DFT results

compound	symmetry	case	measured	method	remark	result
ThPt2(100) surface	I4/mmm	slab thickness = 8.3 Å	-	DFT-r2SCAN	-	density of states within about 0.2 eV of the Fermi level 0.591 states/eV per atom
Li2CaAg2As2(10-11) surface	R-3m	slab thickness = 3.7 Å	-	DFT-PBEsol	-	density of states within about 0.2 eV of the Fermi level 0.266 states/eV per atom
Ti3Ni2AgAl15	Cm	-	-	MACE-MPA-0 (machine-learned potential)	-	formation energy -0.16 eV/atom
Ga2AlPAs2	Cm	Sb_{As} center, 1 out of 10	-	MS1	doubtful: it includes the strain energy of another functional's geometry	substitution energy 0.79 eV
Ir4Rh3(001) surface	I4/mmm	slab thickness = 13.3 Å	-	vdW-DF2	-	density of states within about 0.2 eV of the Fermi level 1.120 states/eV per atom
Ta3Nb4Co6(10-11) surface	R-3m	slab thickness = 4.2 Å	-	DFT-r2SCAN	-	density of states within about 0.2 eV of the Fermi level 0.896 states/eV per atom; spin polarisation near the Fermi level -18.35 %; largest spin moment on one atom 1.451 μB
PdPS	Pbcn	sheet, 2L	bulk PdPS (Pbcn): optical gap = 1.38 eV (single crystal, 298 K, optical transmission)	HISS	-	calculated smallest direct gap 2.816 eV
ZrSn2S4Se2	C2/m	sheet, 2L	-	HSE06+D3	-	calculated smallest direct gap 1.887 eV
In4Al3As4Sb3	R3m	neutral V_{As} center (site 1 of 4), relative to the pure elements, supercell of 42 atoms	-	DFT-HSE06	doubtful: it includes the strain energy of another functional's geometry	formation energy 2.81 eV
VMoRu	P4/nmm	Cr_{V} center, 1 out of 8	-	DFT-HSE06	-	substitution energy 2.17 eV
InAl4AsP4	Imm2	-	-	PET-OMat-S (machine-learned potential)	-	bulk modulus 74 GPa
ZnMoF6	C2/m	sheet, 1L nanosheet	-	DFT-HSE06	-	calculated band gap 2.28 eV